Computed values

We ran r2SCAN on a neutral oxygen-site vacancy (VO) in Ca4 O6 Ru1 (R-3c, #167) (oxygen chemical potential at its upper limit) and found that its formation enthalpy is 4.86 eV.